Crystal	System	Functional	Shortest bond distance around Al at the energetically preferred domain-wall site [Å]	q_Bader(Al) at the most stable domain-wall site [e]	Minimum Al bond length in the lower-energy domain [Å]	Bader charge on Al in the energetically favoured domain [e]
Al in place of Hf paired with a vacancy of O at the 180° domain wall on (010) in polar orthorhombic (Pca21) Hf0.5Zr0.5O2	with the tetragonal pattern kept and the polar layers in register, cations ordered in planes that alternate along c, charge +1, defect at (0, 0, 0) and (0.25, -0.25, 0.25) of the non-polar parent's cell, 3-fold O site, one defect per 53 Å² of wall	r2SCAN+rVV10	1.82	2.59	1.82	2.59